Calculated properties

wurtzite AlN alloyed with Mg and Ta at 4.17% and 2.08% of the cation sites, respectively, unstressed single-domain crystal, disorder represented by a single Al₄₅Mg₂TaN₄₈ quasirandom cell by r²SCAN (remark: not checked against measurements) => e33 1.57 C/m², e31 -0.58 C/m², e15 -0.30 C/m², substrate-clamped piezoelectric coefficient (e31,f) -1.06 C/m²
Si₄₀C₄₄H₆₀ model of a-SiC:H at 42 at% H, reaction Si-Si + NH3 → Si-NH2 + H-Si of one molecule with one Si-Si bond, averaged over 3 representative bonds by rev-vdW-DF2 on r²SCAN+rVV10 geometries (remark: the same calculation in r2SCAN+rVV10 missed its lab check on reaction energies; the glass is a bond-switching model; many such bonds gave no path; at some sites the attacked bond doesn't fully break) => energy change on reaction, starting from the free gas and the gas-free glass (negative when favoured) 1.30 eV
t-phase ZrO₂ (P42/nmc) with 18.8% Tm (cation-site basis) and 4.69% compensating O vacancies (O-site basis), cell and ions relaxed to zero stress, single Zr₂₆Tm₆O₆₁ SQS cell by HSE06 (remark: not checked against measurements; the tetragonal cell is distorted, and is tetragonal only on average; nearer to cubic than to tetragonal) => mean electronic dielectric constant 4.52
an interstitial O2 molecule in amorphous In-Ga-Zn oxide (In:Ga:Zn = 5:1:3), at a site beside a void where it rests at charge 0 as a triplet O2 molecule, with O bonded to no metal, and O bonded to no metal, Fermi level at the conduction band minimum, against O2 gas by HSE06 (remark: a learned potential made the glass; not checked against measurements, and a related check on crystals missed; without dispersion; one site in one model; includes a lasting rearrangement of the glass) => E_f (q = -2) 0.55 eV
one Cr atom on a free-standing InSe monolayer missing one Se atom from its upper face, where the adatom comes to rest from above, 2D periodic sheet model with 63 atoms by HSE06+rVV10 on r²SCAN+rVV10 geometries => top filled electronic level, measured from the vacuum level on the side where the atom sits -5.26 eV, bottom empty electronic level, measured from the vacuum level on the side where the atom sits -3.94 eV
CrB-type niobium monoboride (space group Cmcm) by r²SCAN (remark: not checked against measurements) => G/A (ballistic) across (001) 0.574 ×10¹⁵ S/m², G/A (ballistic) across (100) 0.451 ×10¹⁵ S/m², G/A (ballistic) across (010) 0.562 ×10¹⁵ S/m², G/A (ballistic) across (110) 0.465 ×10¹⁵ S/m², G/A (ballistic) across (101) 0.501 ×10¹⁵ S/m², G/A (ballistic) across (011) 0.573 ×10¹⁵ S/m²
IGZO (space group P2/m), H–vacancy complex (Hᵢ–V_{Zn}), ordered-cation model, N↑ − N↓ equivalent to 1 μB at q = 0 and 0 μB at q = -1 by HSE06 (remark: one charge is never the lowest (negative U)) => ΔQ (0/-1) 4.74 amu^½ Å, maximum atomic displacement between charge states 0 and -1 0.37 angstrom
amorphous Ga-Zn-O with Ga:Zn = 5:1, Ga atom (neighbours O at 1.78, 1.85, 1.85 and 1.88 Å; nearest metal Zn at 2.99 Å; 3.89 Å from the defect) at an O vacancy (charge +1; the missing O was bonded to 3 Ga; nearest metals Ga at 1.6 Å, Ga at 2.0 Å, Ga at 2.1 Å, Zn at 3.1 Å and Ga at 3.1 Å) by LAK on r²SCAN geometries (remark: not checked against measurements; a learned potential made the glass; the isotropic part lacks core polarization; this form is never the stable one in HSE06) => a_iso for ⁶⁹Ga 46.8 MHz, principal ⁶⁹Ga hyperfine coupling constant of smallest magnitude 44.9 MHz, principal ⁶⁹Ga hyperfine coupling constant of intermediate magnitude 45.4 MHz, largest-magnitude principal value of the ⁶⁹Ga hyperfine tensor 49.9 MHz
dissociation of adsorbed Si₂Cl₆ into SiCl₂SiCl₃* and Cl* on Si-terminated NbSi₂(10-12) by harmonic transition-state theory on optB88-vdW//rev-vdW-DF2 (remark: the same calculation in rev-vdW-DF2 missed its lab check on barriers) => log10 of the forward rate constant in s⁻¹ at 200 °C 8.7, log10 of the forward rate constant in s⁻¹ at 300 °C 9.3, log10 of the forward rate constant in s⁻¹ at 400 °C 9.7, common logarithm of the rate constant of the back reaction in s⁻¹ per site, at 300 °C and unit coverages -1.4, log10 of the reaction probability per incident gas molecule at 300 °C -2.3
gaseous BH2(PH3), name: dihydrido(phosphine)boron by CCSD(T)//ωB97X-D3(BJ) (remark: not checked against measurements) => vertical IP 6.88 eV, adiabatic ionization energy (AIE) 6.63 eV, electron affinity (adiabatic, anion rearranged) 2.94 eV, anion vertical detachment energy (after anion rearrangement) 3.37 eV
the aqueous cleavage of the Zr-O bond of ZrF3-OZr(OH)3 (a cluster model of ZrO2) by H3PO4, 3 further explicit waters, etchant at 1 mol/L, a path on which the metal first binds the new group by B3LYP-D4/C-PCM (remark: this method missed its lab check; the metal has fewer neighbors than in many solids, so may react far more easily than its film; the metal may hold too few waters; ωB97M-V's barriers on metals are below measured ones; forms with a further bridge, which can be much lower, were left out) => free energy difference at 25 °C between the two points that fix the ωB97M-V barrier (upper minus lower) 46.9 kJ/mol
regular bond between two silicon atoms near the Si(001)/Si₄O₅N₂ interface, 1.0 Å into the Si from interface 1, at a site bonded to 1 O + 3 Si, Fermi level at the VBM of Si by r²SCAN (remark: one site in one model; not checked against measurements) => E_f(+2) vs. as-built neutral site 1.62 eV, E_f(0) vs. as-built neutral site 0.00 eV